DFT results

hexagonal ZrAuAl (P6<sub>3</sub>/mmc) / LAK / density of states within about 0.2 eV of the Fermi energy 0.629 states/eV per atom
Ti2In (Cmcm), -0.75% biaxial strain in the (001) plane / r2SCAN / volume per atom 18 Å3/atom
tetragonal Ag<sub>2</sub>AlGaS<sub>4</sub> (I-4) / AM05 / E<sub>form</sub> -0.6 eV/atom
rhombohedral CaCu<sub>4</sub>P<sub>2</sub> (R-3m) / r2SCAN+D3(BJ)-ATM / volume per atom 14 Å3/atom
orthorhombic In<sub>2</sub>Ga<sub>3</sub>Sb<sub>2</sub>As<sub>3</sub> (Imm2) / MACE-MPA-0 (machine-learned potential) / G<sub>H</sub> 23.23 GPa / Young's modulus (Voigt–Reuss–Hill average) 60.28 GPa / Poisson's ratio (Hill) 0.298 / empirically estimated Vickers hardness 3.507 GPa / longitudinal acoustic velocity (polycrystalline average) 3.907 km/s / shear sound speed (polycrystalline) 2.097 km/s
Ti2S (P63/mmc), on the lattice of Ti2Se / r2SCAN / mean nearest-neighbor separation 2.537 Å / ⟨d⟩ from the S site to its 6 NNs 2.537 Å
NbPSe (Immm) / HSE06 / density of states within about 0.2 eV of the Fermi energy 0.265 states/eV per atom
tetragonal AgAuSn (I4mm) / r2SCAN+rVV10 / density of states within about 0.2 eV of the Fermi energy 0.280 states/eV per atom / avg. Fermi velocity v<sub>F</sub> 10.92 10⁵ m/s
monoclinic Sr<sub>2</sub>ZnSi<sub>3</sub> (Cm) / PET-OMat-S (machine-learned potential) / bulk elastic modulus 39 GPa
tetragonal W<sub>4</sub>C<sub>3</sub> (I4/mmm) / MS1 (remark: doubtful: it includes the strain energy of another functional's geometry) / E<sub>form</sub> 0.3 eV/atom
monoclinic SnPtS<sub>2</sub>TeSe (C2/m), -2.4% uniaxial deformation along [010] / N12-SX / calculated lowest direct bandgap 1.547 eV
hexagonal Mg<sub>4</sub>Rh<sub>2</sub>SnGe (P-6m2) / PET-MAD-S 1.6 (machine-learned potential) (remark: without LO-TO splitting) / ω<sub>max</sub>(Γ) 310 cm-1
rhombohedral VNbMoP<sub>3</sub> (R3), (0001) biaxial strain, ε = -0.8% / SOGGA / density of states within about 0.2 eV of the Fermi energy 0.479 states/eV per atom / ΔE vs. the undeformed cell 1.752 meV per atom / mean biaxial stress (tension positive) -2.329 GPa
rhombohedral CuAl<sub>4</sub>Si (R-3m) / OFR2 / density of states within about 0.2 eV of the Fermi energy 0.293 states/eV per atom
La3Cd2 (I4/mmm) / HSE06 / density of states within about 0.2 eV of the Fermi energy 1.017 states/eV per atom / G<sub>H</sub> 20.29 GPa / Young's modulus (Voigt–Reuss–Hill average) 51.17 GPa / elastic tensor component C<sub>11</sub> 55.27 GPa / elastic tensor component C<sub>12</sub> 30.75 GPa / elastic tensor component C<sub>13</sub> 27.44 GPa
monoclinic Mg<sub>3</sub>ZnSeTe<sub>3</sub> (Cm), (100) biaxial strain, ε = +1.5% / PBEsol / ΔE vs. the undeformed cell 3.017 meV per atom / mean biaxial stress (tension positive) 1.054 GPa